Crystal & Case & Method & Remark & E_diss at 0 K [eV] \\
\hline
the gas-phase dissociation CoCp(vtms)⁺ → CoCp⁺ + SiMe3(vinyl) & vtms: vinyltrimethylsilane & ωB97M-V//ωB97X-D3(BJ) & not checked against measurements; a ground state's spin is unsure & 2.15 \\
gas-phase dissociation Co(SiH3)(CO)4⁻ → Co(SiH3)(CO)3⁻ (rearranged) + CO & - & ωB97M-V//ωB97X-D3(BJ) & not checked against measurements; the double hybrid and the other functionals disagree & 0.11 \\
gas-phase dissociation Sc(OH)(OiPr)2⁻ → Sc(OiPr)2 + OH⁻ & - & ωB97M-V//ωB97X-D3(BJ) & not checked against measurements & 3.90 \\
gas-phase dissociation RhCp(vtms)(CO)⁺ → Rh(vtms)(CO)⁺ (rearranged) + Cp & vtms: vinyltrimethylsilane & ωB97M-V//ωB97X-D3(BJ) & not checked against measurements & 3.13 \\